Simulation summary

* NbTeOF7 (Cm): r²SCAN+rVV10 E_f -2.75 eV/atom
* CaBeP2 (P2_1/m), treated as non-magnetic: r²SCAN E_f -0.86 eV/atom
* Rb2CuZnSiAs3 (Pm): r²SCAN+rVV10 E_f -0.31 eV/atom
* C7H10BN3 (Cc): r²SCAN+D4 E_f 0.02 eV/atom
* MnFeSi2 (P2_1): r²SCAN E_f -0.30 eV/atom
* K4HgNiO4 (I4_1/amd): r²SCAN+U E_f -1.27 eV/atom
* Cs2ZnTiO4 (I-4): r²SCAN E_f -2.37 eV/atom
* LaOs2B2 (Fddd): r²SCAN E_f -0.52 eV/atom
* Li4(O2)F2 (P6_3/mmc): rev-vdW-DF2 E_f -2.29 eV/atom
* GaNb3S6 (Cm): HSE E_f -1.13 eV/atom
* GeO (P2_12_12_1): r²SCAN E_f -1.17 eV/atom; vs expt.: GeO (amorphous): formation enthalpy = -60.8 kcal/mol (Knudsen mass spectrometry)
* KNa3Mg2Si2S8 (P422): r²SCAN+rVV10 E_f -1.25 eV/atom